{"formula": "cubic GaAs", "case": "oxygen dopant on an arsenic site, charge 0, spin 1/2, about C3v symmetry, nucleus: As with 4 Ga at 2.45 to 2.51 Å, 4.57 Å from the atom with the most spin, mean of 6 alike", "xc": "DD-PBE0 on HSE06 geometries", "remark": "this charge is never the stable one", "quadrupole coupling eQVzz/h of ⁷⁵As [MHz]": 31.1, "net spin on the atom (in its Voronoi cell) [electrons]": 0.008}